the Si adatom on Si/V-terminated C40 VSi2(0001), ideal cut by RPBE (remark: not checked against measurements; uses lower magnetic states in which it wasn't relaxed; this ideal face wouldn't be stable in equilibrium) -> effective formation energy (against the bulk, stoichiometric crystal at 300 °C) 0.13 eV
Ta2Si in I4/mcm, interstitial Si by RPBE (remark: not checked against measurements) -> effective formation energy (stoichiometric crystal at 300 °C) 4.97 eV
Al adatom on Li-terminated L12 Al3Li(100), lowest-energy displacement pattern found for the top atoms in the termination's own unit cell by DFT (PBEsol) (remark: not checked against measurements; its lowest form is Al on Li's site plus Li adatom; this form of the face wouldn't be stable in equilibrium) -> effective formation energy (against the bulk, stoichiometric crystal at 300 °C) 0.20 eV
surface Si vacancy on Ni/Si-terminated NiSi(010) (MnP structure), bulk-terminated surface by DFT (r2SCAN) (remark: not checked against measurements; its lowest form is 2 × Si vacancy plus Si on Ni's site plus Ni adatom; a lower form of the defect may exist; this ideal face wouldn't be stable in equilibrium) -> effective formation energy (against the bulk, stoichiometric crystal at 300 °C) 0.69 eV
yttrium monosilicide in #63, Vac_Y defect by DFT (PBEsol) (remark: the same calculation in r2SCAN missed its lab check on diffusion in compounds) -> effective formation energy (stoichiometric crystal at 300 °C) 2.26 eV
calcium disilicide in #166, Vac_Si defect by DFT (PBEsol) (remark: the same calculation in r2SCAN missed its lab check on diffusion in compounds) -> effective formation energy (stoichiometric crystal at 300 °C) 1.08 eV
Si surface vacancy on C49 ZrSi2(021) (Si-terminated), lowest-energy displacement pattern found for the top atoms in the termination's own unit cell by RPBE (remark: not checked against measurements; uses lower magnetic states in which it wasn't relaxed) -> effective formation energy (against the bulk, stoichiometric crystal at 300 °C) 1.02 eV
V_Sc at the Al/Sc-terminated L1_2 Al3Sc(111) surface, bulk-terminated surface by DFT (r2SCAN) (remark: not checked against measurements) -> effective formation energy (against the bulk, stoichiometric crystal at 300 °C) 1.45 eV